Simulation summary

With HSE06, we obtain for molybdenum phosphide (space group P63/mmc) a frequency of the lowest Γ-point optical mode (negative values denote imaginary frequencies) of 122.2 cm-1.
With MACE-MPA-0 (machine-learned potential), we obtain for GaCdSbS (space group R3m) a highest Gamma-point phonon wavenumber of the calculated cell of 263.4 cm-1.
Calculations on Ag2PtY3 (space group P4/mmm) with PBEsol yield a mean density of states in a window of roughly ±0.4 eV centred on E_F of 0.727 states/eV per atom and a highest Gamma-point phonon wavenumber of the calculated cell of 176.7 cm-1.
With HSE06, we obtain for strontium oxide (space group P63/mmc) (initially wurtzite) a calculated band gap of 4.01 eV. Experiment gives SrO (Fm-3m) a band gap of 5.77 eV.
Calculations on Ga2CuPt (space group I-4m2) with RPA@r2SCAN yield a formation enthalpy of -0.37 eV atom⁻¹.
With SOGGA, we obtain for AlIn3N4 (space group R3m) a mean atomic volume of 14.1 Å3/atom.
With r2SCAN, we obtain for Cd3SeC3 (space group P-6m2) a mean density of states in a window of roughly ±0.2 eV centred on E_F of 0.302 states/eV per atom.
With r2SCAN, we obtain for Sb3AsNb4O16 (space group P1) a calculated direct gap E_g,dir of 2.603 eV.
Calculations on CdZnPbBeS4 (space group I-4) with vdW-DF3-opt1 yield a formation enthalpy of -0.76 eV atom⁻¹.
Calculations on SnRhTi (space group P63/mmc) with r2SCAN yield a volumetric mass density of 8.907 g/cm³, a ⟨d_NN⟩ of 2.685 Å, a lattice constant a of 4.572 Å, a lattice parameter c of 5.549 Å and an average nearest-neighbor distance at the 11-coordinate Sn site of 2.851 Å.
Calculations on AlGa3In2As6 (space group P3m1) with HSE06 yield a calculated band gap of 0.88 eV.
Calculations on B2PAs (space group I-42d) with r2SCAN+D3(BJ) (remark: without LO-TO splitting) yield a highest-frequency Γ mode without LO–TO splitting of 803 cm-1.